First-principles data

BiSnNa [P6₃mc, No. 186] | PET-MAD-S 1.6 (machine-learned potential) (remark: without LO-TO splitting) | highest zone-center phonon 151 cm⁻¹